The (01-18) face of La4Te3S in R-3m, rhombohedral was studied in RPBE, where its DFT-RPBE adsorption energy E_ads of H equals -0.23 eV, its OH adsorption energy using the revised PBE functional of Hammer, Hansen and Nørskov equals -1.50 eV and its E_ads(H) − E_ads(OH) (RPBE) equals 1.27 eV.

Within HSE06+D3, Na2GeTeO6 in P-31c, trigonal is found to have a formation energy from the elements of -1.65 eV per atom.

Within r2SCAN, the (01-18) face of Ti2TaMo2 in R-3m, rhombohedral is found to have a γ_surf of 2.53 J/m².

Ga15MoSe40 in P1, triclinic was studied in r2SCAN+rVV10, where its formation energy from the elements equals -0.43 eV per atom.

Within HSE06, Dy3SbO3 in C2/m, monoclinic (remark: 4f levels left out) is found to have a computed lowest direct bandgap of 1.46 eV.

The (001) face of Dy5BS4 in I4/m, tetragonal was studied in RPBE, where its DFT-RPBE adsorption energy E_ads of N equals -1.43 eV.

The (10-1) face of TaVC in P2/m, monoclinic was studied in r2SCAN, where its γ_surf equals 3.00 J/m².

Within r2SCAN, Mn7GaN2 in Fm-3m, cubic is found to have a max. atomic moment of 3.81 Bohr magnetons, a net magnetization of 0.00 T, an absolute DOS spin polarization at EF of 0.00 % and an energy by which FM order is favored over the best competing order of -95 meV per magnetic atom. In experiments on Mn3.5Ga0.5N (alloy, perovskite, Pm-3m), the saturation moment per atom is 0.143 μB (0 K).

Sc4HfN4 in Cm, monoclinic was studied in r2SCAN, where its computed band gap equals 0.00 eV.

Within HSE06, K2P2S6 in Immm is found to have a computed band gap of 2.73 eV.

Within RPA, on RPBE's structures, the (100) face of Ag2HgSnTe2S2 in C2, monoclinic (sites: 1) (remark: relaxed again to a volume 11% larger than its try's) is found to have a RPA adsorption energy of CO of 0.20 eV.

Within r2SCAN, the (001) surface of Zr2ReIn in P4/mmm is found to have a fluorine adsorption energy calculated with the r²SCAN functional of -2.482 eV.

The Bi_Te defect in MgZnTe2 in P-4m2, tetragonal was studied in r2SCAN+rVV10, against HSE06's band edges, where its donor ionization energy ΔED from the conduction band edge equals 2.25 eV, its defect acceptor level above the valence band edge equals 1.10 eV and its deepest defect level measured from the nearest band edge equals 1.10 eV.

LiSc2O3 in Immm, orthorhombic was studied in r2SCAN+rVV10, where its formation energy from the elements equals -3.25 eV per atom.

Within HSE06 with spin-orbit coupling, SrBi2Te4 in R-3m, rhombohedral is found to have a computed band gap of 0.08 eV.

Li4Ni3V3Sb2O16 in C2/m, monoclinic was studied in r2SCAN+U, where its computed lowest direct bandgap equals 0.92 eV and its computed energy gap including spin-orbit interaction equals 0.26 eV.